Simulation summary

LDA gives a 2D slab of Hf1 Te2 (space group No. 164) (3 layers) a DOS near E_F (about ±0.2 eV) of 0.291 states/eV per atom.
r2SCAN+rVV10 predicts that a 2D slab of tetragonal FeTe (2 layers) has a DOS near E_F (about ±0.2 eV) of 0.522 states/eV per atom, a spin polarization P close to the Fermi level of 34.85 % and a maximum site-projected spin moment of 2.590 μB.
PBEsol gives Al1 Ti1 (space group No. 12) a DOS near E_F (about ±0.2 eV) of 0.652 states/eV per atom and a mean Fermi velocity ⟨v_F⟩ of 3.334 10⁵ m/s.
r2SCAN+SOC gives Al1 Ge1 Sr1 (space group No. 187) a DOS near E_F (about ±0.2 eV) of 0.388 states/eV per atom and a mean Fermi velocity ⟨v_F⟩ of 6.175 10⁵ m/s.
PBE predicts that the (110) surface of rock-salt ZrC (space group Fm-3m) (6.7 Å film) has a DOS near E_F (about ±0.2 eV) of 0.280 states/eV per atom.
PBEsol gives the Al4 Cu5 Ir1 (010) surface (space group No. 12) (4.0 Å film) a DOS near E_F (about ±0.2 eV) of 0.585 states/eV per atom.
LDA gives Fe2 Si2 Zr1 (space group No. 139) a DOS near E_F (about ±0.2 eV) of 0.811 states/eV per atom.
PBE predicts that the Cs1 Rb1 (100) surface (space group No. 123) (13.9 Å film) has a DOS near E_F (about ±0.2 eV) of 1.140 states/eV per atom.
PBEsol gives the (110) surface of HfTaC2 (space group P4/mmm) (6.8 Å film) a DOS near E_F (about ±0.2 eV) of 0.270 states/eV per atom.
LDA predicts that the (001) surface of AuSn2 (space group I4/mmm) (12.9 Å film) has a DOS near E_F (about ±0.2 eV) of 0.377 states/eV per atom.
PBE gives Hf2 Se3 Te3 Zr1 (space group No. 8) a DOS near E_F (about ±0.2 eV) of 0.200 states/eV per atom.
SCAN gives FeB-type HfSi a DOS near E_F (about ±0.2 eV) of 0.213 states/eV per atom.
LDA predicts that the (010) surface of ScGe (space group Cmcm) (10.0 Å film) has a DOS near E_F (about ±0.2 eV) of 0.558 states/eV per atom.
PBE predicts that the Ge1 Si1 W1 (010) surface (space group No. 63) (4.0 Å film) (remark: doubtful) has a DOS near E_F (about ±0.2 eV) of 0.411 states/eV per atom.
r2SCAN+D4 gives the Ag2 Cd1 Li1 (110) surface (space group No. 225) (4.6 Å film) (remark: doubtful) a DOS near E_F (about ±0.2 eV) of 0.352 states/eV per atom.
PBEsol predicts that the Cu2 Pt1 (100) surface (space group No. 139) (6.9 Å film) has a DOS near E_F (about ±0.2 eV) of 0.496 states/eV per atom.
optB88-vdW gives the (11-20) facet of sudburyite (PdSb) (space group No. 194) (6.1 Å film) a DOS near E_F (about ±0.2 eV) of 0.630 states/eV per atom.
PBE gives a (110)-oriented slab of Fe1 Ni1 (about 9 Å thick ({100} on the underlying cubic axes), with Mn for the outermost Fe) a DOS near E_F (about ±0.2 eV) of 0.803 states/eV per atom and a maximum site-projected spin moment of 3.797 μB.
r2SCAN+rVV10 gives Heusler NbRu2Al a DOS near E_F (about ±0.2 eV) of 0.046 states/eV per atom.
PBE gives the Al2 Ca1 Ge2 (10-11) surface (space group No. 164) (13.0 Å film) a DOS near E_F (about ±0.2 eV) of 0.068 states/eV per atom.
r2SCAN predicts that L12 ZrIr3 has a DOS near E_F (about ±0.2 eV) of 0.648 states/eV per atom and a mean Fermi velocity ⟨v_F⟩ of 5.232 10⁵ m/s.
r2SCAN gives the Mo1 N4 Ta1 W2 (11-20) surface (space group No. 156) (4.3 Å film) a DOS near E_F (about ±0.2 eV) of 0.540 states/eV per atom.
PBEsol gives NiAs-type AuSn a DOS near E_F (about ±0.2 eV) of 0.320 states/eV per atom and a mean Fermi velocity ⟨v_F⟩ of 11.42 10⁵ m/s.
r2SCAN predicts that the NaCl-type GdS (110) surface (7.8 Å film) (remark: not the ground state; doubtful) has a DOS near E_F (about ±0.2 eV) of 0.554 states/eV per atom and a spin polarization P close to the Fermi level of 22.96 %.